{"compound": "sellaite (magnesium fluoride)", "system": "Si_F center", "method": "r2SCAN", "distance from the Si atom to its nearest neighbour, F (charge +3) [Å]": 1.69, "displacement of the Si atom from the lattice site (charge +3) [Å]": 1.39, "distance from the Si atom to its nearest neighbour, F (charge +2) [Å]": 1.75, "displacement of the Si atom from the lattice site (charge +2) [Å]": 1.15, "distance from the Si atom to its nearest neighbour, F (charge 0) [Å]": 2.31, "displacement of the Si atom from the lattice site (charge 0) [Å]": 0.67}